Calculated properties

compound	space group	method	result
Y$_{3}$Pt$_{4}$Al$_{7}$	C2/m, #12	r2SCAN	mean Bader charge (Y) 1.72 e; mean Bader charge (Pt) -3.60 e; mean Bader charge (Al) 1.32 e
CuAsS$_{2}$	Pnma, #62	r²SCAN+rVV10	mean Bader charge (Cu) 0.57 e; mean Bader charge (As) 0.83 e; mean Bader charge (S) -0.70 e
Li4Mn3V(PO4)4	Pm	r²SCAN+U	mean Bader charge (Li) 0.91 e; mean Bader charge (Mn) 1.60 e; mean Bader charge (V) 1.58 e; mean Bader charge (P) 3.86 e; mean Bader charge (O) -1.59 e
Y$_{2}$MnRh$_{3}$Ge$_{4}$	P$\bar{4}$m2, #115	r2SCAN	mean Bader charge (Y) 1.78 e; mean Bader charge (Mn) 0.55 e; mean Bader charge (Rh) -1.06 e; mean Bader charge (Ge) -0.23 e
NbFeGa	Imma, #74	r2SCAN	mean Bader charge (Nb) 0.75 e; mean Bader charge (Fe) -0.31 e; mean Bader charge (Ga) -0.44 e
BaPtInSn$_{2}$	Imm2, #44	r2SCAN	mean Bader charge (Ba) 1.26 e; mean Bader charge (Pt) -1.34 e; mean Bader charge (In) 0.25 e; mean Bader charge (Sn) -0.09 e
Cs$_{8}$Au$_{4}$HBr$_{3}$	R$\bar{3}$m, #166	r²SCAN+rVV10	mean Bader charge (Cs) 0.80 e; mean Bader charge (Au) -0.78 e; mean Bader charge (H) -0.77 e; mean Bader charge (Br) -0.83 e
CaLa2InO	P4/mmm	r²SCAN+rVV10	mean Bader charge (Ca) 1.26 e; mean Bader charge (La) 1.17 e; mean Bader charge (In) -2.09 e; mean Bader charge (O) -1.50 e